compound	symmetry	method	remark	highest optical phonon frequency at Γ [cm-1]
AlPSe$_{3}$	R3	PET-OMAD-S+D3(BJ) (machine-learned potential)	without LO-TO splitting	400
SrAl$_{2}$TiO$_{6}$	C2/c	MACE-MPA-0 (machine-learned potential)	without LO-TO splitting	804
Fe$_{8}$Ni	I4/mmm	EAM (force field)	without LO-TO splitting	356
CaLaNi4Ge2	P-6m2	GGA-PBEsol	without LO-TO splitting	273
V$_{3}$PdCu	I4mm	MACE-MPA-0 (machine-learned potential)	without LO-TO splitting	255
BaAg$_{2}$Al$_{2}$	P4/nmm	GGA-PBEsol	without LO-TO splitting	241
Ba$_{2}$HgAsSb	P2$_{1}$/m	GGA-PBEsol	without LO-TO splitting	202
HfIrCoAl	F$\bar{4}$3m	PET-OMat-S (machine-learned potential)	without LO-TO splitting	271